At the DFT-PBEsol level, AlGaS2Se (Cm) shows a volume of 22.4 Å³/atom.
According to TM, P<sub>B</sub> (site 1 of 5) in MgB<sub>7</sub> (C2/m) (1 in 56) (remark: doubtful: it includes the strain energy of another functional's geometry) has a substitution energy of 3.25 eV.
At the DFT-HSE06 level, CaSr<sub>2</sub>Ba<sub>3</sub> (Pm) shows a calculated band gap E<sub>g</sub> of 0.00 eV.
At the DFT-HSE06 level, the (10-10) surface of CdSn3Se4 (R-3m) (3.6 Å film) shows a calculated min. direct gap of 0.757 eV.
According to DFT-PBEsol, Ni<sub>5</sub>Fe<sub>3</sub> (Cmmm) has a total magnetic moment per atom of 1.38 μB/atom.
According to r2SCAN+D3(BJ), the Pd<sub>7</sub>ScAs<sub>2</sub>(100) surface (I4/mmm) (6.0 Å film) has a calculated band gap E<sub>g</sub> of 0.00 eV.
At the MACE-MPA-0 (machine-learned potential) level, Al substituting for Zn (site 4 of 5) in Sr2PtZn7 (C222) (1 in 21) shows a substitution energy of -0.10 eV.
At the DFT-HSE06 level, P<sub>S</sub> (site 3 of 3) in PtBa<sub>6</sub>S<sub>5</sub> (C2/m) (1 in 15) shows a calculated largest gap near E<sub>F</sub> of 1.341 eV, a calculated electronic gap between occupied and empty levels of 1.305 eV, a total spin moment m<sub>s</sub> of the cell of 1 μB and a largest single-site spin moment (m<sub>max</sub>) of 0.624 μB.
According to HSEsol, a neutral O vacancy (site 3 of 4) in CaCuW2O8 (P-1) (36-atom cell) (remark: doubtful) has a calculated largest gap near E<sub>F</sub> of 1.492 eV.
At the PBEsol+DMFT level, a (311)-oriented surface of awaruite (FeNi<sub>3</sub>) (5.3 Å film) shows a largest lasting magnetic moment of any d shell in the paramagnetic regime of 2.799 μB and a largest instantaneous d-shell moment m<sub>inst</sub> of 2.920 μB.
At the mBEEF level, the (110) surface of CrB-type YGe (Cmcm) (7.9 Å film) shows an E<sub>vac</sub> − E<sub>F</sub> of 2.40 eV.
According to LAK, SnO2 (I41/amd) has an average electron effective mass of 0.31 mₑ. As measured, SnO2 (P42/mnm) has an electron mass of 0.3 m_e (density-of-states).
According to BLYP, the ordered Sn<sub>0.25</sub>Ge<sub>0.75</sub>(110) surface (Pmm2) (10.6 Å film, hydrogen-capped) has an ionisation energy of 4.34 eV.
According to MS-PBEl, the YSi<sub>2</sub>(10-11) surface (P6/mmm) (7.8 Å film) has an E<sub>vac</sub> − E<sub>F</sub> of 3.92 eV. When YSi2 (phase not stated) is measured, the work function is 3.2 eV (thermionic emission).
According to DFT-PBEsol, ordered Mg<sub>0.75</sub>Hg<sub>0.25</sub>Te<sub>0.75</sub>Se<sub>0.25</sub> (R3m) (remark: doubtful) has a static relative permittivity of 10.9.
According to DFT (LDA), As<sub>Te</sub> (next to 3 Re) in Re<sub>3</sub>TaS<sub>4</sub>Te<sub>4</sub> (R3m) (1 in 16) has an average DOS within approximately ±0.4 eV of the Fermi level of 0.410 states/eV per atom.
According to r2SCAN+rVV10, Br<sub>Cl</sub> in CrNa<sub>3</sub>Cl<sub>6</sub> (P-31c) (1 in 24) has a total spin moment m<sub>s</sub> of the cell of 12 μB and a largest single-site spin moment (m<sub>max</sub>) of 2.841 μB.
At the DFT-r2SCAN level, Co<sub>In</sub> (site 1 of 2) in In<sub>3</sub>Te<sub>4</sub> (R-3m) (1 in 12) shows an average DOS within approximately ±0.4 eV of the Fermi level of 0.293 states/eV per atom.
At the N12 level, a two-dimensional crystal of ordered ScOCl<sub>0.5</sub>Br<sub>0.5</sub> (Pmm2) (2 layers) (remark: doubtful) shows an ionisation energy of 7.35 eV.
According to DFT-HSE06, Ga substituting for Si in Ca4Al3Si (Pmm2) (1 in 4) has a substitution energy of 0.17 eV.
At the DFT-HSE06 level, the (010) surface of Ca2AlSi (Amm2) (15.5 Å film) shows a calculated band gap E<sub>g</sub> of 0.00 eV.
According to DFT-HSE06, CdH<sub>2</sub>F<sub>4</sub> (Fddd) has a volume of 10.5 Å³/atom.
At the vdW-DF2 level, a two-dimensional crystal of ReLi<sub>2</sub>Br<sub>6</sub> (P-31m) (2 layers) (remark: not the ground state) shows an ionisation energy of 6.73 eV.
At the DFT-r2SCAN level, a (11-20)-oriented film of Bi<sub>2</sub>AuAs (about 10 Å thick (on the ordered crystal's own axes), with Ag for the outermost Au) shows an E<sub>vac</sub> − E<sub>F</sub> of 4.24 eV.